Relaxed structures from a DFT study of the reaction Si-N-H* + Si2Cl6 → Si-N-Si(SiCl3)Cl2* + HCl (next cycle's ligand exchange; following N-H* + SiCl4 → N-SiCl3* + HCl and then N-SiCl3* + NH3 → N-SiCl2(NH2)* + HCl and then N-SiCl2(NH2)* + NH3 → N-SiCl(NH2)2* + HCl and then N-SiCl(NH2)2* + NH3 → N-Si(NH2)3* + HCl; the grafted Si is bonded to one NH of the surface; SiCl3 = trichlorosilyl) on β-Si3N4(0001) with 6.0 NH2 and 6.0 NH per nm²

They can include metastable forms, forms that only their symmetry keeps from distorting, and reference structures, such as a clean host or a free molecule. Many lattices were held, and may come from another functional. Learned potentials proposed many of the starting structures, and made any amorphous part.

A slab (6 Cl, 50 H, 72 N and 48 Si atoms), relaxed in r2SCAN+rVV10 with the first 60 atoms held:
176
Lattice="13.1581 0 0 -6.5791 11.3953 0 0 0 27.5" pbc="T T F"
H 10.907 0.976 6
H 6.859 1.361 6
H 1.971 1.461 6
H 4.328 4.775 6
H 0.28 5.159 6
H 8.55 5.26 6
H -2.251 8.573 6
H 6.859 8.958 6
H 1.971 9.058 6
H 4.546 1.866 6.36
H -0.657 2.727 6.36
H 9.268 3.005 6.359
H -2.033 5.664 6.36
H 5.922 6.525 6.36
H 2.69 6.803 6.359
H 4.546 9.463 6.36
H -0.657 10.323 6.36
H -3.89 10.602 6.359
N 8.772 0 7.197
Si 10.487 0.212 7.197
Si 7.731 1.378 7.197
Si 1.52 2.207 7.197
N -0.203 2.392 7.197
N 4.609 2.426 7.197
N 8.752 2.779 7.197
N 2.193 3.798 7.197
Si 3.908 4.011 7.197
Si 1.152 5.177 7.197
Si 8.099 6.006 7.197
N -1.97 6.225 7.197
N 6.376 6.19 7.197
N 2.173 6.577 7.197
N -4.386 7.597 7.197
Si -2.672 7.809 7.197
Si 7.731 8.975 7.197
Si 1.52 9.804 7.197
N -0.203 9.989 7.197
N 4.609 10.023 7.197
N -4.406 10.375 7.197
N 4.386 0 8.649
N 10.985 1.02 8.649
N 1.97 1.372 8.649
N 6.782 1.406 8.649
Si 5.059 1.591 8.649
Si -1.152 2.42 8.649
Si 9.251 3.586 8.649
N -2.193 3.798 8.649
N 4.406 4.818 8.649
N 0.203 5.205 8.649
N 8.549 5.171 8.649
Si -1.52 5.39 8.649
Si 5.427 6.218 8.649
Si 2.672 7.384 8.649
N 4.386 7.597 8.649
N -2.173 8.617 8.649
N 1.97 8.969 8.649
N 6.782 9.003 8.649
Si 5.059 9.188 8.649
Si -1.152 10.017 8.649
Si -3.908 11.183 8.649
Si 10.489 0.2 10.095
Si 7.736 1.387 10.103
Si 1.505 2.208 10.103
N -0.221 2.393 10.096
N 4.617 2.413 10.095
N 8.76 2.79 10.096
N 2.191 3.799 10.13
Si 3.913 3.997 10.102
Si 1.158 5.189 10.103
Si 8.086 6.01 10.1
N -1.96 6.212 10.095
N 6.361 6.19 10.094
N 2.181 6.592 10.095
N -4.384 7.599 10.127
Si -2.663 7.798 10.102
Si 7.741 8.988 10.1
Si 1.503 9.8 10.105
N -0.221 9.986 10.095
N 4.617 10.01 10.092
N -4.399 10.391 10.095
N 2.191 11.39 10.128
N 10.979 1.007 11.545
Si 9.245 3.609 11.549
Si 5.08 9.181 11.545
N 4.383 0.003 11.644
N 1.948 1.376 11.558
N 6.796 1.417 11.554
Si 5.078 1.588 11.557
Si -1.166 2.408 11.556
N 4.408 4.8 11.556
N 0.218 5.227 11.56
N 8.537 5.184 11.554
Si -1.503 5.388 11.558
Si 5.416 6.203 11.555
Si 2.669 7.4 11.555
N 4.387 7.596 11.646
N -2.167 8.599 11.557
N 1.941 8.968 11.568
N 6.797 9.011 11.553
Si -1.168 10.009 11.556
Si -3.914 11.201 11.557
N -2.194 3.801 11.65
N -0.162 2.418 12.939
N 4.568 2.452 12.939
N 8.723 2.742 12.925
N 6.42 6.218 12.938
N -2.018 6.253 12.939
N 2.2 6.513 12.948
N -0.168 10.031 12.94
N 4.563 10.056 12.916
N -4.407 10.321 12.936
Si 10.459 0.222 12.998
Si 7.706 1.374 13.034
Si 1.534 2.204 13.026
Si 3.898 4.017 13.019
Si 1.146 5.157 13.024
Si 8.113 6.008 13.02
Si -2.683 7.826 13.021
Si 7.723 8.959 13.019
Si 1.523 9.823 13.025
N 8.761 0.012 13.165
N 2.192 3.795 13.178
N 8.772 7.595 13.182
H 4.174 1.819 13.634
H -0.502 3.092 13.626
H -2.41 5.616 13.631
H 3.006 6.371 13.567
H 6.077 6.892 13.624
H 4.226 9.418 13.631
H -3.659 10.291 13.63
H -0.509 10.721 13.612
H 9.309 2.949 13.725
H 1.984 7.936 14.218
N 6.75 1.301 14.446
N 2.088 1.376 14.434
N 4.322 4.938 14.417
N 0.15 5.097 14.429
N 8.647 5.175 14.444
N -2.232 8.724 14.426
N 2.005 8.94 14.428
N 6.717 8.909 14.428
N 10.996 0.888 14.498
H 11.974 1.156 14.53
H -1.245 8.924 14.529
H 1.763 0.43 14.581
H 5.297 5.16 14.564
H -0.512 5.84 14.602
H 6.159 9.74 14.584
H 6.08 2.017 14.673
H 8.169 4.316 14.683
H 10.441 1.595 14.963
H 7.124 0.806 15.25
H 2.024 1.911 15.291
H 3.878 4.643 15.277
H 0.584 4.764 15.279
H 8.694 5.774 15.26
H -2.642 8.396 15.291
H 7.235 8.697 15.274
H 3.914 10.918 15.631
Si 2.145 9.317 16.075
H 4.413 9.511 16.33
H 1.992 6.982 16.413
N 3.691 10.233 16.409
H -0.037 10.064 16.509
N 0.917 10.394 16.576
N 2.383 7.81 16.837
Cl 6.244 11.052 17.24
Cl 9.47 1.425 17.369
H 1.037 10.93 17.425
H 2.434 7.728 17.841
Si 4.222 11.252 17.97
Cl -0.683 2.919 18.985
Cl 3.436 9.783 19.264
Si 11.595 1.208 19.735
Cl 13.001 0.256 20.883
Cl 10.09 1.81 20.99

A slab (50 H, 72 N and 46 Si atoms), relaxed in r2SCAN+rVV10 with the first 60 atoms held:
168
Lattice="13.1581 0 0 -6.5791 11.3953 0 0 0 27.5" pbc="T T F"
H 10.907 0.976 6
H 6.859 1.361 6
H 1.971 1.461 6
H 4.328 4.775 6
H 0.28 5.159 6
H 8.55 5.26 6
H -2.251 8.573 6
H 6.859 8.958 6
H 1.971 9.058 6
H 4.546 1.866 6.36
H -0.657 2.727 6.36
H 9.268 3.005 6.359
H -2.033 5.664 6.36
H 5.922 6.525 6.36
H 2.69 6.803 6.359
H 4.546 9.463 6.36
H -0.657 10.323 6.36
H -3.89 10.602 6.359
N 8.772 0 7.197
Si 10.487 0.212 7.197
Si 7.731 1.378 7.197
Si 1.52 2.207 7.197
N -0.203 2.392 7.197
N 4.609 2.426 7.197
N 8.752 2.779 7.197
N 2.193 3.798 7.197
Si 3.908 4.011 7.197
Si 1.152 5.177 7.197
Si 8.099 6.006 7.197
N -1.97 6.225 7.197
N 6.376 6.19 7.197
N 2.173 6.577 7.197
N -4.386 7.597 7.197
Si -2.672 7.809 7.197
Si 7.731 8.975 7.197
Si 1.52 9.804 7.197
N -0.203 9.989 7.197
N 4.609 10.023 7.197
N -4.406 10.375 7.197
N 4.386 0 8.649
N 10.985 1.02 8.649
N 1.97 1.372 8.649
N 6.782 1.406 8.649
Si 5.059 1.591 8.649
Si -1.152 2.42 8.649
Si 9.251 3.586 8.649
N -2.193 3.798 8.649
N 4.406 4.818 8.649
N 0.203 5.205 8.649
N 8.549 5.171 8.649
Si -1.52 5.39 8.649
Si 5.427 6.218 8.649
Si 2.672 7.384 8.649
N 4.386 7.597 8.649
N -2.173 8.617 8.649
N 1.97 8.969 8.649
N 6.782 9.003 8.649
Si 5.059 9.188 8.649
Si -1.152 10.017 8.649
Si -3.908 11.183 8.649
Si 10.494 0.2 10.106
Si 7.739 1.386 10.101
Si 1.504 2.208 10.102
N -0.221 2.391 10.097
N 4.617 2.414 10.094
N 8.761 2.79 10.092
N 2.192 3.798 10.131
Si 3.914 3.998 10.102
Si 1.16 5.19 10.101
Si 8.086 6.008 10.1
N -1.961 6.211 10.095
N 6.361 6.189 10.094
N 2.182 6.591 10.095
N -4.384 7.598 10.13
Si -2.663 7.798 10.101
Si 7.74 8.987 10.1
Si 1.505 9.802 10.107
N -0.219 9.99 10.091
N 4.619 10.009 10.096
N -4.4 10.39 10.093
N 2.194 11.392 10.13
Si 9.246 3.603 11.549
Si -1.167 10.014 11.549
N 4.382 0.007 11.637
N 10.991 0.997 11.565
N 1.945 1.375 11.557
N 6.797 1.422 11.553
Si 5.079 1.591 11.556
Si -1.164 2.402 11.561
N -2.192 3.796 11.65
N 4.412 4.798 11.556
N 0.217 5.22 11.556
N 8.536 5.177 11.552
Si -1.503 5.383 11.554
Si 5.416 6.203 11.555
Si 2.668 7.403 11.556
N 4.388 7.595 11.647
N -2.165 8.601 11.554
N 1.939 8.969 11.568
N 6.799 9.011 11.555
Si 5.078 9.181 11.554
Si -3.912 11.202 11.553
N -0.16 2.426 12.947
N 4.576 2.454 12.941
N 8.744 2.73 12.929
N -2.016 6.247 12.936
N 6.427 6.221 12.934
N 2.196 6.508 12.938
N -0.169 10.047 12.926
N 4.573 10.05 12.932
N -4.396 10.32 12.933
Si 10.473 0.218 13.034
Si 7.72 1.36 13.02
Si 1.538 2.205 13.023
Si 3.903 4.02 13.022
Si 1.15 5.155 13.014
Si 8.12 6.008 13.014
Si -2.674 7.824 13.016
Si 7.733 8.958 13.012
Si 1.519 9.814 13.037
N 8.771 -0.001 13.167
N 2.196 3.794 13.182
N -4.378 7.595 13.182
H 4.185 1.821 13.639
H 9.472 2.755 13.636
H -0.474 3.143 13.603
H -2.439 5.615 13.616
H 2.984 6.407 13.585
H 6.083 6.89 13.622
H -3.64 10.278 13.617
H -0.516 10.719 13.611
H 4.259 9.425 13.671
H 1.823 7.916 14.244
N 6.756 1.29 14.442
N 2.102 1.371 14.426
N 4.337 4.943 14.413
N 0.144 5.094 14.422
N 8.67 5.171 14.428
N -2.216 8.718 14.424
N 1.915 8.914 14.442
N 6.739 8.91 14.432
N 10.947 0.982 14.499
H -0.525 5.843 14.543
H -1.228 8.915 14.53
H 1.784 0.42 14.559
H 11.82 1.484 14.569
H 6.126 2.051 14.649
H 8.298 4.243 14.581
H 5.312 5.152 14.569
H 6.129 9.708 14.565
H 10.248 1.269 15.167
H 7.265 0.952 15.254
H 2.042 1.905 15.283
H 3.85 4.73 15.272
H 0.65 4.9 15.277
H 8.615 5.725 15.273
H -2.619 8.371 15.285
H 7.273 8.727 15.274
Si 2.412 9.256 16.04
H 4.384 10.543 16.008
H 4.725 8.934 16.238
N 4.041 9.664 16.387
H 0.532 10.607 16.486
N 1.54 10.661 16.565
H 1.316 7.25 16.689
N 2.178 7.75 16.854
H 1.78 11.014 17.483
H 2.431 7.692 17.83

A slab (5 Cl, 49 H, 72 N and 48 Si atoms), relaxed in r2SCAN+rVV10 with the first 60 atoms held:
174
Lattice="13.1581 0 0 -6.5791 11.3953 0 0 0 27.5" pbc="T T F"
H 10.907 0.976 6
H 6.859 1.361 6
H 1.971 1.461 6
H 4.328 4.775 6
H 0.28 5.159 6
H 8.55 5.26 6
H -2.251 8.573 6
H 6.859 8.958 6
H 1.971 9.058 6
H 4.546 1.866 6.36
H -0.657 2.727 6.36
H 9.268 3.005 6.359
H -2.033 5.664 6.36
H 5.922 6.525 6.36
H 2.69 6.803 6.359
H 4.546 9.463 6.36
H -0.657 10.323 6.36
H -3.89 10.602 6.359
N 8.772 0 7.197
Si 10.487 0.212 7.197
Si 7.731 1.378 7.197
Si 1.52 2.207 7.197
N -0.203 2.392 7.197
N 4.609 2.426 7.197
N 8.752 2.779 7.197
N 2.193 3.798 7.197
Si 3.908 4.011 7.197
Si 1.152 5.177 7.197
Si 8.099 6.006 7.197
N -1.97 6.225 7.197
N 6.376 6.19 7.197
N 2.173 6.577 7.197
N -4.386 7.597 7.197
Si -2.672 7.809 7.197
Si 7.731 8.975 7.197
Si 1.52 9.804 7.197
N -0.203 9.989 7.197
N 4.609 10.023 7.197
N -4.406 10.375 7.197
N 4.386 0 8.649
N 10.985 1.02 8.649
N 1.97 1.372 8.649
N 6.782 1.406 8.649
Si 5.059 1.591 8.649
Si -1.152 2.42 8.649
Si 9.251 3.586 8.649
N -2.193 3.798 8.649
N 4.406 4.818 8.649
N 0.203 5.205 8.649
N 8.549 5.171 8.649
Si -1.52 5.39 8.649
Si 5.427 6.218 8.649
Si 2.672 7.384 8.649
N 4.386 7.597 8.649
N -2.173 8.617 8.649
N 1.97 8.969 8.649
N 6.782 9.003 8.649
Si 5.059 9.188 8.649
Si -1.152 10.017 8.649
Si -3.908 11.183 8.649
Si 10.492 0.201 10.1
Si 7.737 1.386 10.103
Si 1.504 2.206 10.103
N -0.221 2.392 10.097
N 4.618 2.412 10.097
N 8.76 2.789 10.095
N 2.192 3.797 10.131
Si 3.913 3.997 10.101
Si 1.159 5.188 10.101
Si 8.087 6.011 10.099
N -1.962 6.212 10.094
N 6.361 6.189 10.093
N 2.181 6.59 10.094
N -4.384 7.599 10.128
Si -2.664 7.799 10.102
Si 7.74 8.989 10.099
Si 1.505 9.802 10.103
N -0.22 9.988 10.094
N 4.618 10.011 10.093
N -4.398 10.39 10.095
N 2.193 11.392 10.129
Si 9.244 3.608 11.547
N 6.797 9.012 11.549
Si 5.079 9.181 11.549
N 4.384 0.001 11.65
N 10.986 1.004 11.556
N 1.947 1.374 11.557
N 6.797 1.414 11.556
Si 5.079 1.587 11.56
Si -1.165 2.408 11.559
N 4.409 4.8 11.555
N 0.215 5.219 11.556
N 8.539 5.183 11.552
Si -1.505 5.387 11.555
Si 5.417 6.203 11.554
Si 2.669 7.401 11.553
N 4.388 7.595 11.646
N -2.168 8.6 11.556
N 1.948 8.971 11.56
Si -1.164 10.008 11.556
Si -3.913 11.198 11.559
N -2.195 3.8 11.652
N -0.161 2.425 12.945
N 4.573 2.454 12.944
N 8.722 2.741 12.924
N 6.419 6.209 12.937
N -2.015 6.253 12.937
N 2.191 6.51 12.937
N -0.159 10.022 12.936
N 4.563 10.052 12.923
N -4.409 10.318 12.94
Si 10.466 0.22 13.014
Si 7.711 1.367 13.033
Si 1.537 2.207 13.021
Si 3.899 4.021 13.017
Si 1.145 5.156 13.016
Si 8.114 6.008 13.015
Si -2.682 7.826 13.019
Si 7.72 8.955 13.016
Si 1.535 9.817 13.023
N 8.768 0.008 13.17
N 2.194 3.796 13.175
N -4.385 7.594 13.179
H 4.159 1.822 13.63
H -0.48 3.128 13.616
H -2.401 5.617 13.634
H 2.977 6.406 13.584
H 6.091 6.905 13.61
H 4.214 9.419 13.639
H -3.657 10.278 13.629
H -0.507 10.693 13.621
H 9.322 2.94 13.714
H 1.842 7.935 14.262
N 2.105 1.376 14.42
N 4.321 4.936 14.428
N 0.145 5.095 14.426
N 8.645 5.173 14.443
N -2.235 8.721 14.43
N 2.011 8.932 14.418
N 6.698 8.852 14.398
H 1.796 0.421 14.546
N 11 0.907 14.515
N 6.769 1.295 14.456
H 11.944 1.281 14.491
H 5.299 5.162 14.552
H -0.491 5.871 14.559
H -1.247 8.895 14.561
H 6.028 9.591 14.565
H 6.074 1.99 14.678
H 8.155 4.317 14.669
H 10.393 1.569 14.981
H 7.149 0.796 15.254
H 2.008 1.895 15.284
H 3.92 4.567 15.282
H 0.665 4.921 15.278
H 8.666 5.777 15.257
H -2.669 8.394 15.284
H 7.151 8.569 15.256
H 4.12 10.858 15.754
Si 2.282 9.311 16.051
N 3.847 10.044 16.343
H 2.813 7.062 16.622
H 0.162 10.211 16.619
N 1.143 10.459 16.637
N 2.195 7.816 16.892
Cl -4.838 10.527 17.036
Cl -0.367 1.66 17.392
H 1.362 10.932 17.504
Cl 5.665 7.812 17.65
Si 4.806 9.692 17.67
H 2.056 7.811 17.891
Si 6.625 11.145 18.009
Cl 3.739 9.772 19.44
Cl -6.086 11.206 19.996

A slab (5 Cl, 49 H, 72 N and 48 Si atoms), relaxed in r2SCAN+rVV10 with the first 60 atoms held:
174
Lattice="13.1581 0 0 -6.5791 11.3953 0 0 0 27.5" pbc="T T F"
H 10.907 0.976 6
H 6.859 1.361 6
H 1.971 1.461 6
H 4.328 4.775 6
H 0.28 5.159 6
H 8.55 5.26 6
H -2.251 8.573 6
H 6.859 8.958 6
H 1.971 9.058 6
H 4.546 1.866 6.36
H -0.657 2.727 6.36
H 9.268 3.005 6.359
H -2.033 5.664 6.36
H 5.922 6.525 6.36
H 2.69 6.803 6.359
H 4.546 9.463 6.36
H -0.657 10.323 6.36
H -3.89 10.602 6.359
N 8.772 0 7.197
Si 10.487 0.212 7.197
Si 7.731 1.378 7.197
Si 1.52 2.207 7.197
N -0.203 2.392 7.197
N 4.609 2.426 7.197
N 8.752 2.779 7.197
N 2.193 3.798 7.197
Si 3.908 4.011 7.197
Si 1.152 5.177 7.197
Si 8.099 6.006 7.197
N -1.97 6.225 7.197
N 6.376 6.19 7.197
N 2.173 6.577 7.197
N -4.386 7.597 7.197
Si -2.672 7.809 7.197
Si 7.731 8.975 7.197
Si 1.52 9.804 7.197
N -0.203 9.989 7.197
N 4.609 10.023 7.197
N -4.406 10.375 7.197
N 4.386 0 8.649
N 10.985 1.02 8.649
N 1.97 1.372 8.649
N 6.782 1.406 8.649
Si 5.059 1.591 8.649
Si -1.152 2.42 8.649
Si 9.251 3.586 8.649
N -2.193 3.798 8.649
N 4.406 4.818 8.649
N 0.203 5.205 8.649
N 8.549 5.171 8.649
Si -1.52 5.39 8.649
Si 5.427 6.218 8.649
Si 2.672 7.384 8.649
N 4.386 7.597 8.649
N -2.173 8.617 8.649
N 1.97 8.969 8.649
N 6.782 9.003 8.649
Si 5.059 9.188 8.649
Si -1.152 10.017 8.649
Si -3.908 11.183 8.649
Si 10.491 0.2 10.098
Si 7.737 1.386 10.103
Si 1.505 2.207 10.103
N -0.221 2.393 10.096
N 4.618 2.413 10.096
N 8.758 2.79 10.094
N 2.193 3.798 10.131
Si 3.914 3.997 10.101
Si 1.159 5.189 10.101
Si 8.086 6.011 10.1
N -1.962 6.212 10.095
N 6.36 6.19 10.094
N 2.182 6.591 10.095
N -4.385 7.599 10.129
Si -2.664 7.798 10.102
Si 7.74 8.988 10.101
Si 1.504 9.801 10.105
N -0.219 9.987 10.094
N 4.619 10.011 10.094
N -4.398 10.39 10.094
N 2.192 11.391 10.13
N 10.981 1.008 11.549
Si 9.242 3.607 11.548
N 4.385 0 11.645
N 1.948 1.373 11.556
N 6.798 1.414 11.556
Si 5.08 1.585 11.558
Si -1.167 2.409 11.556
N 4.411 4.8 11.555
N 0.215 5.22 11.556
N 8.535 5.183 11.554
Si -1.506 5.387 11.556
Si 5.416 6.206 11.555
Si 2.671 7.401 11.555
N 4.388 7.599 11.649
N -2.166 8.599 11.556
N 1.947 8.97 11.563
N 6.799 9.013 11.554
Si 5.081 9.186 11.553
Si -1.164 10.007 11.555
Si -3.912 11.198 11.556
N 10.961 3.8 11.652
N -0.162 2.425 12.939
N 4.571 2.449 12.941
N 8.72 2.74 12.925
N 6.418 6.218 12.94
N -2.019 6.251 12.938
N 2.196 6.506 12.938
N -0.16 10.026 12.935
N 4.576 10.066 12.927
N -4.405 10.322 12.936
Si 10.466 0.229 13.01
Si 7.711 1.364 13.034
Si 1.534 2.201 13.022
Si 3.897 4.014 13.013
Si 1.147 5.152 13.015
Si 8.112 6.01 13.018
Si -2.683 7.826 13.02
Si 7.724 8.962 13.022
Si 1.533 9.814 13.028
N 8.769 0.006 13.175
N 2.193 3.789 13.175
N -4.385 7.596 13.18
H 4.164 1.815 13.63
H -0.482 3.127 13.61
H -2.417 5.616 13.629
H 2.986 6.391 13.579
H 6.088 6.912 13.614
H -3.658 10.292 13.631
H -0.507 10.701 13.617
H 9.341 2.919 13.704
H 4.272 9.44 13.669
H 1.868 7.92 14.254
N 2.089 1.372 14.431
N 4.325 4.93 14.417
N 0.143 5.09 14.421
N 8.643 5.175 14.445
N -2.23 8.723 14.425
N 1.991 8.921 14.427
N 6.725 8.879 14.422
N 10.986 0.949 14.496
N 6.764 1.291 14.456
H 11.933 1.313 14.498
H 5.304 5.165 14.523
H -1.242 8.905 14.545
H 1.759 0.426 14.575
H -0.508 5.852 14.554
H 6.098 9.643 14.632
H 6.081 1.996 14.682
H 8.169 4.304 14.652
H 10.367 1.59 14.975
H 7.154 0.807 15.258
H 2.012 1.911 15.285
H 3.943 4.567 15.281
H 0.644 4.885 15.276
H 8.629 5.769 15.267
H -2.66 8.405 15.285
H 7.198 8.569 15.262
H 4.102 10.91 15.648
Si 2.327 9.324 16.044
N 3.855 10.104 16.26
H 0.141 10.139 16.544
H 2.977 7.095 16.632
N 1.117 10.38 16.655
Cl 5.704 6.564 17.001
N 2.505 7.905 17.013
Cl 6.469 11.1 17.394
H 1.272 10.828 17.549
H 1.768 7.624 17.642
Si 4.732 10.023 17.689
Si 5.401 7.931 18.509
Cl 3.766 10.872 19.31
Cl 7.217 8.161 19.434
Cl 4.151 7.109 19.895

A slab (5 Cl, 49 H, 72 N and 48 Si atoms), relaxed in r2SCAN+rVV10 with the first 60 atoms held:
174
Lattice="13.1581 0 0 -6.5791 11.3953 0 0 0 27.5" pbc="T T F"
H 10.907 0.976 6
H 6.859 1.361 6
H 1.971 1.461 6
H 4.328 4.775 6
H 0.28 5.159 6
H 8.55 5.26 6
H -2.251 8.573 6
H 6.859 8.958 6
H 1.971 9.058 6
H 4.546 1.866 6.36
H -0.657 2.727 6.36
H 9.268 3.005 6.359
H -2.033 5.664 6.36
H 5.922 6.525 6.36
H 2.69 6.803 6.359
H 4.546 9.463 6.36
H -0.657 10.323 6.36
H -3.89 10.602 6.359
N 8.772 0 7.197
Si 10.487 0.212 7.197
Si 7.731 1.378 7.197
Si 1.52 2.207 7.197
N -0.203 2.392 7.197
N 4.609 2.426 7.197
N 8.752 2.779 7.197
N 2.193 3.798 7.197
Si 3.908 4.011 7.197
Si 1.152 5.177 7.197
Si 8.099 6.006 7.197
N -1.97 6.225 7.197
N 6.376 6.19 7.197
N 2.173 6.577 7.197
N -4.386 7.597 7.197
Si -2.672 7.809 7.197
Si 7.731 8.975 7.197
Si 1.52 9.804 7.197
N -0.203 9.989 7.197
N 4.609 10.023 7.197
N -4.406 10.375 7.197
N 4.386 0 8.649
N 10.985 1.02 8.649
N 1.97 1.372 8.649
N 6.782 1.406 8.649
Si 5.059 1.591 8.649
Si -1.152 2.42 8.649
Si 9.251 3.586 8.649
N -2.193 3.798 8.649
N 4.406 4.818 8.649
N 0.203 5.205 8.649
N 8.549 5.171 8.649
Si -1.52 5.39 8.649
Si 5.427 6.218 8.649
Si 2.672 7.384 8.649
N 4.386 7.597 8.649
N -2.173 8.617 8.649
N 1.97 8.969 8.649
N 6.782 9.003 8.649
Si 5.059 9.188 8.649
Si -1.152 10.017 8.649
Si -3.908 11.183 8.649
Si 10.492 0.201 10.1
Si 7.736 1.386 10.103
Si 1.504 2.207 10.103
N -0.221 2.392 10.097
N 4.618 2.413 10.096
N 8.759 2.79 10.094
N 2.192 3.798 10.131
Si 3.913 3.997 10.101
Si 1.159 5.189 10.101
Si 8.087 6.011 10.099
N -1.962 6.212 10.095
N 6.361 6.189 10.093
N 2.181 6.591 10.094
N -4.385 7.6 10.127
Si -2.664 7.799 10.102
Si 7.739 8.989 10.1
Si 1.505 9.802 10.103
N -0.22 9.988 10.094
N 4.618 10.011 10.093
N -4.399 10.391 10.095
N 2.193 11.392 10.129
Si 9.244 3.607 11.547
Si 5.078 9.182 11.55
N 4.384 0.002 11.65
N 10.986 1.004 11.555
N 1.947 1.374 11.556
N 6.797 1.414 11.556
Si 5.079 1.588 11.56
Si -1.165 2.408 11.559
N 4.409 4.801 11.555
N 0.215 5.219 11.556
N 8.54 5.184 11.551
Si -1.505 5.387 11.555
Si 5.417 6.204 11.554
Si 2.669 7.401 11.554
N 4.388 7.596 11.646
N -2.168 8.601 11.556
N 1.947 8.971 11.561
N 6.797 9.013 11.551
Si -1.164 10.009 11.556
Si -3.914 11.198 11.559
N -2.195 3.8 11.651
N -0.161 2.425 12.945
N 4.573 2.456 12.943
N 8.722 2.741 12.923
N 6.42 6.209 12.937
N -2.017 6.253 12.936
N 2.19 6.511 12.938
N -0.159 10.023 12.936
N 4.564 10.053 12.925
N -4.41 10.318 12.94
Si 10.466 0.221 13.014
Si 7.711 1.367 13.033
Si 1.538 2.207 13.02
Si 3.899 4.022 13.018
Si 1.144 5.156 13.017
Si 8.114 6.008 13.014
Si -2.681 7.826 13.02
Si 7.719 8.955 13.019
Si 1.535 9.817 13.024
N 8.768 0.009 13.169
N 2.194 3.796 13.174
N -4.384 7.594 13.181
H 4.162 1.824 13.631
H -0.48 3.127 13.616
H -2.402 5.616 13.633
H 2.976 6.407 13.586
H 6.092 6.905 13.611
H 4.21 9.42 13.64
H -3.659 10.282 13.631
H -0.507 10.696 13.619
H 9.321 2.942 13.714
H 1.847 7.934 14.264
N 2.106 1.377 14.421
N 4.319 4.939 14.427
N 0.143 5.094 14.425
N 8.647 5.172 14.442
N -2.23 8.721 14.43
N 2.011 8.932 14.418
N 6.7 8.852 14.403
N 11 0.912 14.512
N 6.768 1.298 14.456
H 11.948 1.276 14.488
H 1.792 0.425 14.553
H 5.297 5.165 14.557
H -0.494 5.869 14.558
H -1.24 8.896 14.552
H 6.029 9.589 14.57
H 6.072 1.991 14.678
H 8.156 4.316 14.668
H 10.4 1.586 14.97
H 7.135 0.784 15.25
H 2.016 1.902 15.282
H 3.91 4.579 15.281
H 0.659 4.918 15.279
H 8.67 5.776 15.256
H -2.655 8.389 15.287
H 7.156 8.575 15.262
H 4.088 10.885 15.752
Si 2.262 9.322 16.052
N 3.811 10.081 16.353
H 0.117 10.183 16.587
N 1.092 10.452 16.618
H 2.835 7.095 16.675
N 2.189 7.837 16.91
Cl -4.898 10.601 17.061
Cl -0.414 1.748 17.374
H 1.289 10.928 17.489
Cl 5.639 7.902 17.732
Si 4.757 9.772 17.7
H 2.003 7.838 17.902
Si 6.566 11.241 18.021
Cl 3.666 9.886 19.452
Cl -6.15 11.335 20.009
